DFT results

[LDA] a (111) superlattice of rock-salt MgO and CaO, 2 and 2 cation planes in turn, stress-free (remark: not checked against measurements): ΔE_mix vs. 0.5 MgO + 0.5 CaO, both rock salt = 162.8 meV per formula unit